DFT results

HSE06 predicts that O_i in the interfacial region of Si4O5N2 on Si(001) (0.1 Å inside a-Si4O5N2 from interface 1, Si coordination number 2 (q = 0) and 2 (q = -2)) (remark: one site in one model; one charge is only metastable; its rebonding leaves an atom further out short of a bond; this method missed its lab check) has a thermodynamic transition level ε(0/-1) relative to the Si valence band maximum of 3.94 eV, an EC − Et (0/-1, Si) of -2.81 eV, a (0/-1) charge transition level above the a-Si4O5N2 VBM of 6.43 eV, a (0/-1) charge transition level below the CBM of amorphous Si4O5N2 of -0.42 eV, a thermodynamic transition level ε(0/-2) relative to the Si valence band maximum of 2.31 eV and an EC − Et (0/-2, Si) of -1.19 eV.
HISS gives O-vacancy defect near the interface between SiO2 and Si(110) (distance to interface 2 = 2.6 Å, in a-SiO2, Si coordination number 2) (remark: one site in one model; one charge is only metastable; its rebonding leaves an atom further out short of a bond; the same calculation in HSE06 missed its lab check) a thermodynamic transition level ε(+2/0) relative to the Si valence band maximum of -0.27 eV.
HISS gives an O vacancy near the interface of HfO2/SiO2 on Si(001) (model 2) (a-HfO2, 1.1 Å from interface 3 = 2nd SiO2/HfO2 interface, 2×Hf, 1×Si bonded) (remark: one site in one model; includes a wider rearrangement of the stack; not converged with the cell's size; a lower structure may be missing; the same calculation in HSE06 missed its lab check) a thermodynamic transition level ε(+2/0) relative to the Si valence band maximum of 0.85 eV.
r2SCAN gives an N vacancy with added H and F near the interface of Si3N4 on Si(001) (distance from interface 1 into the Si: 0.1 Å) (remark: one site in one model; one charge is only metastable; the same calculation in HSE06 missed its lab check) a thermodynamic transition level ε(0/-1) relative to the Si valence band maximum of 1.02 eV.
TASK predicts that a Si vacancy with added 3 H near the interface of Si2N2O on Si(001) (distance from interface 1 into the Si: 3.5 Å) (remark: one site in one model; one charge is only metastable; includes a wider rearrangement of the stack; an unsure charge correction; the same calculation in HSE06 missed its lab check) has a thermodynamic transition level ε(0/-1) relative to the Si valence band maximum of 1.22 eV.
TASK predicts that a Si vacancy with added 2 H near the interface of HfO2 on Si(001) (3.1 Å below the upper HfO2/Si(001) interface (interface 1), in the Si) (remark: one site in one model; one charge is only metastable; the same calculation in HSE06 missed its lab check) has a thermodynamic transition level ε(+1/0) relative to the Si valence band maximum of -0.32 eV and a thermodynamic transition level ε(-1/-2) relative to the Si valence band maximum of 1.44 eV.